Simulation summary

According to HSE06 on r2SCAN+rVV10 geometries, layered hexagonal (held flat) GaN with Sc on 41.7% of the cation sites, with the dopants filling whole columns along c (stress-free, Ga28Sc20N48 cell) (remark: not checked against measurements) has an energy above the wurtzite phase of 155.6 meV per formula unit.
At the DFT (r2SCAN) level, zinc-blende-type GaN alloyed with Er at a cation fraction of 41.7% (zero pressure, one Ga$_{28}$Er$_{20}$N$_{48}$ SQS) (remark: not checked against measurements) shows an energy above the wurtzite phase of 77.6 meV per formula unit.
At the r2SCAN+rVV10 level, vacancy-compensated ZB Al$_{0.75}$Sc$_{0.25}$N (4.17% of cation sites and 4.17% of N sites vacant) (zero pressure, one Al$_{34}$Sc$_{12}$N$_{46}$ SQS) (remark: not checked against measurements) shows an energy above the wurtzite phase of 112.4 meV per formula unit.
At the DFT (PBEsol) level, layered hexagonal GaN alloyed with Ca and Ta (33.3% and 16.7% of the cation sublattice, respectively), flat layers imposed (zero pressure, one Ga$_{24}$Ca$_{16}$Ta$_8$N$_{48}$ SQS) (remark: not checked against measurements) shows an energy above the wurtzite phase of 92.9 meV per formula unit.
According to DFT (LDA), rock-salt AlN co-doped with 8.33 at.% Mg and 8.33 at.% Zr (cation basis) (zero pressure, one Al$_{40}$Mg$_4$Zr$_4$N$_{48}$ SQS) (remark: the same calculation in r2SCAN+rVV10 missed its lab check) has an energy above the wurtzite phase of 122.6 meV per formula unit.
According to DFT (PBEsol), zinc-blende-type GaN alloyed with Sb at a cation fraction of 8.33% (zero pressure, one Ga$_{44}$Sb$_4$N$_{48}$ SQS) (remark: not checked against measurements) has an energy above the wurtzite phase of 13.3 meV per formula unit.
At the DFT (LDA) level, rock salt-type AlN:Lu (16.7% of cations) (zero pressure, one Al$_{40}$Lu$_8$N$_{48}$ SQS) (remark: the same calculation in r2SCAN+rVV10 missed its lab check) shows an energy above the wurtzite phase of 210.5 meV per formula unit.
According to HSE06 on r2SCAN+rVV10 geometries, zinc-blende-type AlN alloyed with In at a cation fraction of 25% (zero pressure, one Al$_{36}$In$_{12}$N$_{48}$ SQS) (remark: not checked against measurements) has an energy above the wurtzite phase of -61.4 meV per formula unit.
According to DFT (PBEsol), zinc blende Al0.75Sc0.25N with Y on 2.08% of the cation sites (stress-free, one quasi-random Al35Sc12YN48 cell) (remark: not checked against measurements) has an energy above the wurtzite phase of 101.0 meV per formula unit.
At the r2SCAN+rVV10 level, Al$_{0.75}$Sc$_{0.25}$N in the zinc blende structure with zinc occupying 6.25% of the cation sites and compensating vacancies at 2.08% of the nitrogen sites (zero pressure, one Al$_{33}$Sc$_{12}$Zn$_3$N$_{47}$ SQS) (remark: not checked against measurements) shows an energy above the wurtzite phase of 97.0 meV per formula unit.
According to DFT (r2SCAN), rock salt-type Al$_{0.83}$Sc$_{0.17}$N:In (12.5% of cations) (zero pressure, one Al$_{34}$Sc$_8$In$_6$N$_{48}$ SQS) (remark: the same calculation in r2SCAN+rVV10 missed its lab check) has an energy above the wurtzite phase of 342.8 meV per formula unit.
According to DFT (r2SCAN), rock-salt AlN co-doped with 12.5 at.% Mg and 4.17 at.% Mo (cation basis) (zero pressure, one Al$_{40}$Mg$_6$Mo$_2$N$_{48}$ SQS) (remark: the same calculation in r2SCAN+rVV10 missed its lab check) has an energy above the wurtzite phase of 228.2 meV per formula unit.